Simulation summary

When HfZrNiP (P2₁/m) is calculated with r2SCAN meta-GGA, the average net Bader charge per Hf atom is 1.50 e, the average net Bader charge per Zr atom is 1.51 e, the average net Bader charge per Ni atom is -1.35 e and the average net Bader charge per P atom is -1.66 e. When NbMoGaC (P3̄m1) is calculated with r2SCAN meta-GGA, the worst-axis ρ0λ is 67.7 ×10⁻¹⁶ Ω m². We ran r2SCAN meta-GGA on Sc₆Pb₅ (Ibam) and found that its ΔEf is -0.6 eV atom⁻¹. When SrGeSe3 (C2/m) is calculated with r2SCAN + spin-orbit coupling, the spin splitting ΔEVB is 0.00 meV, the valence-band spin-splitting constant is 0.00 eV Å, the energy separation of the spin-split conduction bands is 0.00 meV and the spin-splitting parameter α of the conduction band is 0.00 eV Å. We ran r2SCAN+U on VO₂ (Imm2) and found that its ΔEf is -2.4 eV atom⁻¹. In the lab, V2O4 (P21/c) shows a formation enthalpy of -342 kcal/mol (298 K). We ran r2SCAN meta-GGA on SrPtCd (Pnma) and found that its Pt 5d orbital occupancy per atom is 9.5, its occupied Pt 5d band center relative to the Fermi level is -2.74 eV, its Cd 4d orbital occupancy per atom is 10 and its occupied Cd 4d band center relative to the Fermi level is -9.02 eV. We ran r2SCAN meta-GGA on Yb2SnGe2 (P4/mbm) and found that its atomic volume is 23 Å³/atom. When Y₂MgRh₅Si₂ (P4/mbm) is calculated with r2SCAN meta-GGA, the N(EF) is 0.23 per eV per atom. When Pd6Au2Sn (P42/mnm) is calculated with r2SCAN meta-GGA, the shortest Pd–Sn distance is 2.72 Å and the shortest Pd–Au distance is 2.73 Å. We ran r2SCAN meta-GGA on K₆AgF₁₂ (R3̄) and found that its formation energy relative to the convex hull is 53 meV per atom, its cohesive energy per atom is 3.14 eV atom⁻¹ and its D_calc is 2.63 g/cm^3. We ran r2SCAN meta-GGA on Hf₂NbAl (P4/mmm) and found that its shortest Hf–Al distance is 2.96 Å and its shortest Hf–Nb distance is 2.96 Å. We ran r2SCAN meta-GGA on CmTiO3Cl (C2/m) and found that its effective hole mass along a direction 4° from the a axis is 6.7 m_0, its hole effective mass along the b axis is 9.7 m_0 and its hole eff. mass (4° from ab-plane normal) is 19 m_0.